Calculated properties

When CaHf15O31 in P1 is calculated with r²SCAN, the electrons per atom (filled shells, Hf 5d) is 1.7, the band centre from the valence band top (filled shells, Hf 5d) is -3.42 eV, the electrons per atom (filled shells, O 2p) is 5.0 and the band centre from the valence band top (filled shells, O 2p) is -2.39 eV.